Calculated properties

Within HSE06 on r2SCAN geometries, a Zn atom (bonded to 4 O; 3.46 Å from the defect) at an O vacancy with one H 3.5 Å away (charge -1; as H on metal; the missing O was bonded to 3 In and 1 Ga; the metals nearest to the vacant site are In at 1.6 Å, In at 1.8 Å, In at 2.2 Å, Zn at 3.5 Å and Ga at 3.6 Å) in amorphous InGaZnO4 (remark: such values missed their lab check; a learned potential made the glass; metals trap two of the electrons, and in HSE06 such forms are almost never as stable as charge +1) is found to have a ⁶⁷Zn quadrupolar coupling constant C_Q of -14.9 MHz.
a cluster of 4 antimony atoms on an octahedrally coordinated (1T) PtSe2 monolayer (no chemical reaction with the support) was studied in HSE06+D3(BJ)//r2SCAN+rVV10 (remark: the same calculation in r2SCAN+rVV10 missed its lab check), where its relative energy of the upright or heaped isomer with respect to the flat-lying isomer equals -1.36 eV.
One impact of a neutral 75 eV Ar atom on Cl/Si(100)-(2×1) (two Cl per dimer, one on each atom) (0° incidence, targeted 0.1 Å from the highest atom, which is Cl, passing 0.10 Å from Cl 1.9 Å over the top and 0.67 Å from Si level with the top, 0 K slab, z positive into the surface from the host's highest atom) was studied in r2SCAN molecular dynamics (remark: one trajectory, not a mean), where its slab kinetic energy at 0.7 fs equals 0.00 eV, its slab kinetic energy at 4.1 fs equals 0.00 eV, its slab kinetic energy at 7.5 fs equals 0.00 eV, its slab kinetic energy at 11 fs equals 0.23 eV, its slab kinetic energy at 15 fs equals 8.99 eV and its slab kinetic energy at 16 fs equals 18.87 eV.
A substitutional antimony impurity at the selenium site (SbSe) in ordered Mg0.125Zn0.875Se (#216) (ordered alloy, 16e Wyckoff site, 4-fold Zn coordination, average bond length 2.47 Å, defect-favouring growth limit, μ_Sb = -0.15 eV and μ_Se = -1.7 eV referenced to the pure elements) was studied in r2SCAN with HSE06 band edges (remark: an unsure finite-size correction; not checked against measurements), where its charge-state +3 formation energy (E_F at the VB maximum) equals 0.88 eV.
The recoil ejection of O from the surface of chlorinated monoclinic HfO2(-111) with 2.3 terminal and 6.9 bridging Cl per nm² (primary knock-on atom O, 3.14 Å deeper than the outermost atom, 4 O–Hf bonds to the slab, directed along the normal toward vacuum, 1.31 nm² cell, 0 K) was studied in PBEsol on r2SCAN geometries (remark: not checked against measurements), where its neutral O removal energy at frozen geometry equals 9.75 eV.
the reaction Mo((CH3)3CN)2(N(CH3)2)2* → Mo((CH3)3CN)2(N(CH3)2)* + N(CH3)2* on Mo(110) precovered with 14.3 Al per nm² (1.75 nm² cell) was studied in RPBE//rev-vdW-DF2 (remark: the reactant is unbound in this method, so this means little), where its energy barrier for the surface reaction from the adsorbed initial state equals 0.13 eV.
The etch step (*Ge)(*GeF)(*Si)SiF + F2(g) → (*GeF)(*Si)SiF2 + *GeF (F2 breaking the Si-Ge back bond) on Si0.5Ge0.5(100)-(2×1), with one F on each dimer atom (at the Si that starts bonded to F at 1.59, Si at 2.35, Ge at 2.39 and Ge at 2.47 Å, whose 2.39 Å bond breaks, 1.22 nm² cell) was studied in RPBE//r2SCAN+rVV10 (remark: not checked against measurements; one random arrangement of the alloy), where its reaction energy from separated reactants to product equals -5.53 eV.
the CH2CH(CH)O* + O* → CHCH(CH)O* + OH* step on the (100) surface of Rh was studied in rev-vdW-DF2 (remark: this method missed its lab check), where its E_TS − E_IS, with the reactants adsorbed separately as the initial state equals 1.15 eV.
aqueous [Cd(C2H7NO)2(H2O)2]²⁺ (distorted octahedral, singlet, ligand bound by 2 alcohol OH and 2 amine N, protonated at coordinated alcohol O ×2; ligand, in any protonation state: ethanolamine) was studied in ωB97M-V/SMD//B3LYP-D4 with no outer waters, where its Cd–N(amine) Wiberg bond index equals 0.20, its WBO for the Cd–alcohol OH bond of the ligand equals 0.06 and its Cd–OH2 Wiberg bond index equals 0.09.
Si–O bond cleavage in Si(OSiH3)F2-OSiH3 (a cluster model of SiO2) by F⁻ in aqueous solution (no additional explicit waters, 1 M etchant, associative pathway) was studied in DLPNO-CCSD(T)/CBS//B3LYP-D4 plus ωB97M-V/SMD solvation (remark: this method missed its lab check; rough, as its top isn't a saddle; with so few waters the barrier may be far off), where its overall free-energy barrier ΔG‡ (25 °C, largest climb from the reactants or any earlier minimum) equals 115.6 kJ/mol and its log10 k (Eyring, per bond, k in s⁻¹, 25 °C, 1 M etchant) equals -7.5.
Within DFT-r2SCAN, an In atom (bonded to 6 O; 2.81 Å from the defect) at interstitial H (charge -1; as a hydroxyl; nearest metals In at 2.4 Å, Ga at 2.6 Å, In at 2.6 Å, In at 2.7 Å and In at 2.8 Å) in amorphous In-Ga oxide (In:Ga = 3:1) (remark: not checked against measurements; a learned potential made the glass; it may ionize in a larger cell; metals trap two of the electrons, and in HSE06 such forms are almost never as stable as charge +1; without the cell's charged background, about 0.2 eV higher per unit of positive charge; with the core hole its sign may differ) is found to have an initial-state contribution to the In 1s binding energy shift from the average over In atoms in the defect-free film of -0.41 eV and a defect-induced initial-state shift in the In 1s binding energy of the same atom of -0.06 eV.
Within r2SCAN ΔSCF on r2SCAN+rVV10 geometries, an F atom (in F5Mo; bonded to Mo; F-Mo 1.82 Å) of reacted MoF6 (split into F5Mo (on O and W) and F (on W)) on W(110)-(2×1) with 0.5 ML of O in threefold hollow sites (0.88 nm⁻² coverage) (remark: its lab check passed, but had no case like this; other products may be lower) is found to have a BE(F 1s) relative to the Fermi edge with single-line experimental calibration of 684.38 eV.